Simulation summary

[PBE] lanthanum titanium trioxide (P-3m1): ρ_calc = 5.829 g/cm^3, avg. NN distance rNN = 2.181 Å, cell length a = 3.693 Å, c = 11.32 Å, mean bond length between the Ti site and its 4 nearest neighbours = 2.112 Å
[PBE] CNbSiV (P4/mmm): ρ_calc = 5.869 g/cm^3, avg. NN distance rNN = 2.309 Å, cell length a = 3.266 Å, c = 4.880 Å, mean bond length between the V site and its 6 nearest neighbours = 2.353 Å
[PBE] O6PtSeSr2 (I4/m): ρ_calc = 6.986 g/cm^3, avg. NN distance rNN = 2.128 Å, cell length a = 5.611 Å, c = 8.232 Å, mean bond length between the Se site and its 6 nearest neighbours = 2.009 Å
[PBEsol] Cs2NO6P (Pm): ρ_calc = 3.021 g/cm^3, avg. NN distance rNN = 1.702 Å, cell length a = 5.087 Å, b-axis lattice constant = 6.000 Å, c = 7.681 Å, lattice angle β of the conventional cell = 107.5 deg
[PBEsol] C2GeSi (P3m1): ρ_calc = 4.664 g/cm^3, avg. NN distance rNN = 1.909 Å, cell length a = 3.147 Å, c = 5.179 Å, mean bond length between the Ge site and its 4 nearest neighbours = 1.957 Å
[PBE] C5Si2TiV2 (R3m): ρ_calc = 3.871 g/cm^3, avg. NN distance rNN = 1.927 Å, cell length a = 3.167 Å, c = 39.41 Å, mean bond length between the V site and its 4 nearest neighbours = 1.955 Å
[PBEsol] rutile zinc fluoride: ρ_calc = 4.907 g/cm^3, avg. NN distance rNN = 2.028 Å, cell length a = 4.721 Å, c = 3.138 Å, mean bond length between the Zn site and its 6 nearest neighbours = 2.039 Å; vs experiment: density = 4.84 g/cm³ (tetragonal), a = 4.72, c = 3.14 Å (rutile)
[PBEsol] LiMgP (P4/nmm): ρ_calc = 2.196 g/cm^3, avg. NN distance rNN = 2.530 Å, cell length a = 3.805 Å, c = 6.497 Å, mean bond length between the P site and its 9 nearest neighbours = 2.631 Å